DFT results

Within rev-vdW-DF2, the reaction Ni(PF3)4* → Ni(PF3)3* + PF3* on Al/Ni-terminated NiAl(110) precovered with 2.4 CH3 per nm² (1.64 nm² cell) is found to have a Ni-P bond length in the transition state (breaking bond) of 3.03 Å, an abs(ν_imag) at the TS, rigid slab of 59 1/cm, a total net Bader charge of the adsorbed species in the TS geometry of -0.25 e and a zero-point vibrational energy correction to the forward reaction barrier of -0.06 eV.